Calculated properties

amorphous SiO2 surface with an OH density of 4.1 nm⁻², Si(NCO)4 adsorbed, simulation cell cross-section 1.45 nm² by transition-state theory on rev-vdW-DF2//r2SCAN+rVV10 (remark: not checked against measurements; one patch of a glass that a learned potential made; the reference surface relaxed to a lower form; the slab has a lower form) → Arrhenius activation energy for molecular desorption (250 °C) 0.84 eV, 150 °C rate constant for desorption as the intact molecule, as log10(k/s⁻¹) 9.8, 250 °C rate constant for desorption as the intact molecule, as log10(k/s⁻¹) 11.8, 350 °C rate constant for desorption as the intact molecule, as log10(k/s⁻¹) 13.1